| Formula | Symmetry | Theory | Result |
|---|---|---|---|
| CaLa2Ni4Ga2 | C2/m | DFT-PBEsol | D(E) averaged from about 0.2 eV below to about 0.2 eV above E_F 0.623 states/eV per atom |
| Ca2LaNbO6 | P21/c | DFT-r2SCAN | computed lowest direct bandgap 4.011 eV |
| FeMnSi2 | P4/mmm, No. 123 | DFT-r2SCAN | D(E) averaged from about 0.2 eV below to about 0.2 eV above E_F 0.749 states/eV per atom; avg. Fermi velocity v_F 3.375 10⁵ m/s; VRH shear modulus G 135.9 GPa; polycrystalline Young's modulus (Hill) 348.2 GPa; elastic modulus C11 443.7 GPa; elastic modulus C12 169.8 GPa |
| IrPt4Ni3 | I4/mmm | MACE-MPA-0 (machine-learned potential) | mean atomic volume 13.9 Å³ per atom |